{"compound": "HfZr₂TiO₈", "space_group": "Pm, No. 6", "method": "HSE", "calculated widest gap near the Fermi level [eV]": 3.923, "calculated gap between filled and empty levels [eV]": 3.923}
{"compound": "SnSi₄C₅", "space_group": "R3m, No. 160", "system": "neutral C_Si (site 4 of 4), 30 atoms/cell", "method": "DFT-LDA", "calculated widest gap near the Fermi level [eV]": 0.302, "calculated gap between filled and empty levels [eV]": 0.302}
{"compound": "4H-ZnS", "space_group": "P63mc", "method": "PBE0", "calculated widest gap near the Fermi level [eV]": 3.991, "calculated gap between filled and empty levels [eV]": 3.991, "observed": "band gap = 3.85 eV (4H)"}
{"compound": "W₂S₃Se", "space_group": "P3m1, No. 156", "method": "r²SCAN", "calculated widest gap near the Fermi level [eV]": 1.045, "calculated gap between filled and empty levels [eV]": 1.045}